{"compound": "ordered In0.25Al0.75P(100) surface", "space_group": "P-43m", "system": "terminated by half a layer of InAl, with 2 P beneath, from the bulk band edges", "method": "HSE06", "electron affinity (EA) [eV]": 3.55}